Computed values

Formula; Space group; Method; Remark; Result
YAu3Al7; R-3c, #167; DFT-r2SCAN; -; "absorption of a small sphere in water (400 to 700 nm) 9.8 μm²/μm³; absorption of a small sphere in water (700 to 1350 nm) 3.4 μm²/μm³"
Y2AuGe; Amm2, #38; DFT-r2SCAN; -; "states at the Fermi level per eV per atom of its element (Y 4d) 0.42; states at the Fermi level per eV per atom of its element (Au 5d) 0.044; states at the Fermi level per eV per atom of its element (Ge 4s) 0.006; states at the Fermi level per eV per atom of its element (Ge 4p) 0.077"
Rb2SnF8; C2/m, #12; DFT-r2SCAN; -; "nearest neighbours (F–F) 1.41 Å; nearest neighbours (Sn–F) 1.97 Å; nearest neighbours (Rb–F) 2.81 Å"
MgNbIrZn; F-43m, #216; r2SCAN shifted to the HSE06 gap; -; "direct absorption at 589 nm 79 per μm; efficiency of an ideal solar cell 0.5 μm thick by direct absorption 6.8 %"
In3Sn; I4/mmm; DFT-r2SCAN; -; "mean Bader charge (In) 0.05 e; mean Bader charge (Sn) -0.16 e"
Cs3RuO3; Cmcm, #63; DFT-HSE06; -; calculated least direct gap 2.35 eV
Ho2Ni2Sn; P4/mbm, #127; DFT-r2SCAN; -; formation energy -0.61 eV per atom
LaAu2In; Pmmn; DFT-r2SCAN; -; bulk modulus 76 GPa
Cs3Sm2AcSe6; C2/m, #12; DFT-HSE06; 4f levels left out; "calculated least direct gap 3.08 eV; calculated band gap with spin-orbit coupling 2.63 eV; calculated least direct gap with spin-orbit coupling 2.99 eV"
Mg3AuZn2; Cmmm, #65; DFT-r2SCAN; -; "mean Bader charge (Mg) 1.57 e; mean Bader charge (Au) -2.14 e; mean Bader charge (Zn) -1.29 e"
Ti5VMn4; P4/mmm, #123; DFT-r2SCAN; -; "magnetisation 0.17 T; spin polarisation at Fermi level -42 %"
AgVO3; Cmcm, #63; DFT-r2SCAN; -; "hole mass (along c) 1.1 m_e; hole mass (along a) 1.5 m_e"
Sc6PdP2Se3; C2/m, #12; DFT-r2SCAN; -; "permittivity at 633 nm (ε1) 3.7; permittivity at 633 nm (ε2) 5.8"
Ca5MgGa6; Immm, #71; DFT-r2SCAN; -; "width of hyperbolic range 0.00 eV; mean interband ε2 from 800 to 2500 nm 45"
FeSn2V3(PO4)6; P1, #1; r2SCAN+U; -; "mean Bader charge (Fe) 2.03 e; mean Bader charge (Sn) 1.56 e; mean Bader charge (V) 2.27 e; mean Bader charge (P) 3.90 e; mean Bader charge (O) -1.47 e"
MgGa2S4; P-42m, #111; DFT-HSE06; -; calculated band gap 3.25 eV